DFT results

Task: estimate the ωB97M(2)//PBE0-D3(BJ) result for the gas-phase reaction PH2(NEt2) → PH + HNEt2 (remark: not checked against measurements).
Answer: reaction enthalpy at 298 K 205.9 kJ/mol

Q: What does ωB97M-V//ωB97X-D3(BJ) give for the gas-phase formation of HfHI₃ and BH₂I from HfI₄ and BH₃ via ligand exchange (remark: not checked against measurements)?
A: The reaction enthalpy at 298 K is 111.9 kJ/mol, the Gibbs energy of reaction at 100 °C and 1 bar is 97.2 kJ/mol, the Gibbs energy of reaction at 200 °C and 1 bar is 92.6 kJ/mol, the Gibbs energy of reaction at 300 °C and 1 bar is 87.7 kJ/mol and the Gibbs energy of reaction at 400 °C and 1 bar is 82.7 kJ/mol.